Simulation summary

Task: estimate the DFT-PBEsol result for the band of the bend of OH bonded to Si (mixed with the Si-O stretch of OH bonded to Si; motion of the slab's own bonds; one mode per cell) at the reacting site before the step O-H* + Hf(MeCp)2Me(OMe) → O-Hf(MeCp)2Me* + MeOH on alpha-cristobalite SiO₂ (101) surface carrying 4.9 × 10¹⁴ single silanols/cm² (1.6 nm² cell) (remark: not checked against measurements).
Answer: infrared intensity (per cell, field normal to the surface) 19 km/mol